Compound; Space group; Functional; Result
Cs3Np3ZrSe8; R-3m; r²SCAN+rVV10 shifted to the HSE06 gap; "n(E ⊥ c) at 589 nm 2.17; nc(589 nm) 2.31"
Y2Te4SO14; P-1; r²SCAN shifted to the HSE06 gap; "refractive index for 589 nm light polarised at an angle of 18° to the b-axis 1.94; principal index of refraction at λ = 589 nm with vibration direction 41° from c 2.01; index of refraction at 589 nm along a principal axis tilted 19° from a 2.06"
RbKAgSb; P21/m; r²SCAN+rVV10 shifted to the HSE06 gap; "index of refraction at 589 nm along a principal axis tilted 36° from a 2.77; principal index of refraction at λ = 589 nm with vibration direction 50° from c 3.56; b-axis refractive index at 589 nm 3.61"
RbBiCl4; C2/c; r²SCAN shifted to the HSE06 gap + SOC; "principal index of refraction at λ = 589 nm with vibration direction 32° from c 1.91; index of refraction at 589 nm along a principal axis tilted 44° from a 1.97; b-axis refractive index at 589 nm 1.98"
RbCrGeS3; P21/m; r²SCAN shifted to the HSE06 gap; "principal index of refraction at λ = 589 nm with vibration direction 14° from c 2.56; index of refraction at 589 nm along a principal axis tilted 37° from a 3.24; b-axis refractive index at 589 nm 3.37"
CsPbScF6; P312; r²SCAN shifted to the HSE06 gap; "n(E ⊥ c) at 589 nm 1.54; nc(589 nm) 1.50"
Mg2SnTa2O8; C2/c; r²SCAN shifted to the HSE06 gap; "b-axis refractive index at 589 nm 2.13; principal index of refraction at λ = 589 nm with vibration direction 17° from c 2.15; index of refraction at 589 nm along a principal axis tilted 19° from a 2.23"
Ba2In2O5 (barium indate); Pmm2; r²SCAN shifted to the HSE06 gap; "na(589 nm) 2.10; b-axis refractive index at 589 nm 2.15; nc(589 nm) 2.03"